DFT results

We ran r2SCAN meta-GGA on GeSe4Zn2 [I-42m] and found that its net magnetic moment is 0.00 μB per atom.
When Ti2Pd9Pb [P4/mmm] is calculated with r2SCAN meta-GGA, the net magnetic moment is 0.00 μB per atom.
We ran r2SCAN meta-GGA on Al2Ni [Fm-3m] and found that its net magnetic moment is 0.00 μB per atom.
We ran r2SCAN meta-GGA on O5Sr2Zn3 [Immm] and found that its net magnetic moment is 0.00 μB per atom.
We ran r²SCAN+rVV10 on Ca8Bi5As [I-4] and found that its net magnetic moment is 0.00 μB per atom.
We ran r2SCAN meta-GGA on strontium monoxide (SrO) [P6_3/mmc] and found that its net magnetic moment is 0.00 μB per atom.
When Ca5Sb3 [P6_3/mcm] is calculated with r2SCAN meta-GGA (remark: the magnetic order is undecided), the net magnetic moment is 0.12 μB per atom.
We ran r²SCAN+rVV10 on AsOPrZn [P4/nmm] (remark: 4f moments left out) and found that its net magnetic moment is 0.00 μB per atom.